First-principles data

| Formula | Symmetry | Method | Calculated smallest direct gap [eV] |
|---|---|---|---|
| CdAl₄Sb₄S | R3m, rhombohedral | HSE06 hybrid DFT | 1.345 |